Calculated properties

Within GAM, CsZnBr3 (C2/m) is found to have an ε∞ (isotropic average) of 2.878 and a zero-frequency electronic refractive index (directional average) of 1.696.

K₅RbBr₆ (Cm) was studied in r²SCAN+D4, where its ε∞ (isotropic average) equals 2.451 and its zero-frequency electronic refractive index (directional average) equals 1.566.

Within r²SCAN+D4, BaLaNO (Pmc2₁) (remark: doubtful: it relaxed to a cell whose proportions differ from the given one's by over 8%) is found to have an ε∞ (isotropic average) of 5.166 and a zero-frequency electronic refractive index (directional average) of 2.273.

Mg₃LuSc₂N₃O₃ (C2/m) was studied in PBEsol (remark: doubtful), where its ε∞ (isotropic average) equals 7.917 and its zero-frequency electronic refractive index (directional average) equals 2.814.

FrAgSnCl₆ (P312) was studied in PBEsol, where its ε∞ (isotropic average) equals 2.880 and its zero-frequency electronic refractive index (directional average) equals 1.697.

In the lab, Li3As (P63/mmc) shows a refractive index of 2.28 (at 589 nm, only one index listed). Within PBEsol, Li3As (Immm) is found to have an ε∞ (isotropic average) of 8.566 and a zero-frequency electronic refractive index (directional average) of 2.927.

Al₅InP₂As₃Sb (Pmm2) was studied in PBEsol (remark: doubtful), where its ε∞ (isotropic average) equals 10.23 and its zero-frequency electronic refractive index (directional average) equals 3.199.

SrAlGaS₄ (I222) was studied in PBEsol, where its ε∞ (isotropic average) equals 5.171 and its zero-frequency electronic refractive index (directional average) equals 2.274.